BiInAsSb (space group #160), (11-20) surface, 8.2 Å film
functional: DFT (LDA)
vacuum work function: 4.29 eV

D019 Ti3In, (0001) surface, 7.1 Å film
functional: DFT-PBEsol
vacuum work function: 4.27 eV

Ru3Ni (space group #36), (110) surface, 13.5 Å film
functional: DFT (LDA)
vacuum work function: 4.80 eV

Ni2MnGa (space group I4/mmm), (100) surface, 5.7 Å film
functional: DFT-PBE
vacuum work function: 4.36 eV